Computed values

a-GaZnO (Ga:Zn = 2:1), Ga atom (bonded to 4 O; 3.57 Å from the defect) at interstitial H (charge -1; as H on metal; nearest metals Ga at 1.6 Å, Ga at 2.0 Å, Ga at 2.5 Å, Ga at 3.1 Å and Zn at 3.4 Å) | LAK on r2SCAN geometries (remark: such values missed their lab check; a learned potential made the glass; usually not the lowest form at this charge) | nuclear quadrupole coupling constant C_Q of ⁷¹Ga: 22.8 MHz
amorphous Ga-Zn oxide (Ga:Zn = 5:1), Ga atom (bonded to 5 O; 3.83 Å from the defect) at interstitial H (charge +1; as a hydroxyl; nearest metals Ga at 2.3 Å, Ga at 2.5 Å, Zn at 2.6 Å, Ga at 2.6 Å and Zn at 3.1 Å) | LAK on r2SCAN geometries (remark: such values missed their lab check; a learned potential made the glass) | nuclear quadrupole coupling constant C_Q of ⁷¹Ga: -11.3 MHz
amorphous In-Ga oxide (In:Ga = 1:2), Ga atom (bonded to 4 O; 3.32 Å from the defect) at interstitial H (charge +1; as a hydroxyl; nearest metals Ga at 2.3 Å, In at 2.7 Å, Ga at 3.1 Å, In at 3.3 Å and Ga at 3.3 Å) | r2SCAN meta-GGA (remark: such values missed their lab check; a learned potential made the glass) | nuclear quadrupole coupling constant C_Q of ⁷¹Ga: 19.5 MHz | quadrupolar asymmetry parameter η$_{Q}$: 0.69
amorphous In-Ga oxide (In:Ga = 1:5), Ga atom (neighbours O at 1.83, 1.84, 1.99 and 2.26 Å; H at 1.57 Å; nearest metal In at 3.05 Å; 1.57 Å from the defect) at interstitial H (charge -1; as H on metal; nearest metals Ga at 1.6 Å, In at 2.1 Å, Ga at 3.0 Å, Ga at 3.0 Å and Ga at 3.3 Å) | LAK on r2SCAN geometries (remark: such values missed their lab check; a learned potential made the glass; usually not the lowest form at this charge; the sign means little, as η is near 1) | nuclear quadrupole coupling constant C_Q of ⁷¹Ga: -24.7 MHz | quadrupolar asymmetry parameter η$_{Q}$: 0.95
glassy Ga$_{2}$O$_{3}$, Ga atom (bonded to 5 O at 1.88 to 2.02 Å), non-defective cell, melt-quench realization 6 | HSE06 on r2SCAN geometries (remark: such values missed their lab check; a learned potential made the glass; the sign means little, as η is near 1) | nuclear quadrupole coupling constant C_Q of ⁷¹Ga: -12.4 MHz
amorphous In-Ga-Zn oxide (In:Ga:Zn = 1:4:1), Ga atom (bonded to 4 O at 1.82 to 1.89 Å) (the higher in coupling of 2 such), defect-free, quenched sample 3 | HSE06 on r2SCAN geometries (remark: such values missed their lab check; a learned potential made the glass) | nuclear quadrupole coupling constant C_Q of ⁷¹Ga: 21.9 MHz
a-InGaO (In:Ga = 1:1), Ga atom (bonded to 5 O and 1 H; to 4 O without the defect; 1.97 Å from the defect) at an O vacancy with one H 2.1 Å away (charge -1; as H on metal; the missing O was bonded to 3 Ga; the metals nearest to the vacant site are Ga at 1.7 Å, In at 1.7 Å, Ga at 2.7 Å, Ga at 3.3 Å and Ga at 3.4 Å) | LAK on r2SCAN geometries (remark: such values missed their lab check; a learned potential made the glass; metals trap two of the electrons, and in HSE06 such forms are almost never as stable as charge +1; includes a lasting rearrangement of the glass) | nuclear quadrupole coupling constant C_Q of ⁷¹Ga: 7.4 MHz
amorphous indium gallium zinc oxide with an atomic ratio of In:Ga:Zn = 1:2:1, Ga atom (bonded to 4 O at 1.83 to 1.90 Å), non-defective cell, melt-quench realization 8 | HSE06 on r2SCAN geometries (remark: such values missed their lab check; a learned potential made the glass; the sign means little, as η is near 1) | nuclear quadrupole coupling constant C_Q of ⁷¹Ga: -19.2 MHz
amorphous Ga-Zn oxide (Ga:Zn = 1:1), Ga atom (bonded to 4 O; 2.60 Å from the defect) at interstitial H (charge +1; as a hydroxyl; nearest metals Zn at 2.3 Å, Ga at 2.3 Å, Zn at 2.4 Å, Ga at 2.6 Å and Ga at 2.6 Å) | HSE06 on r2SCAN geometries (remark: such values missed their lab check; a learned potential made the glass) | nuclear quadrupole coupling constant C_Q of ⁷¹Ga: -15.7 MHz
amorphous In-Ga-Zn oxide (In:Ga:Zn = 2:3:1), Ga atom (bonded to 4 O; 3.50 Å from the defect) at interstitial H (charge +1; as a hydroxyl; nearest metals Ga at 2.5 Å, In at 2.6 Å, In at 2.8 Å, In at 2.8 Å and In at 3.1 Å) | HSE06 on r2SCAN geometries (remark: such values missed their lab check; a learned potential made the glass) | nuclear quadrupole coupling constant C_Q of ⁷¹Ga: -17.8 MHz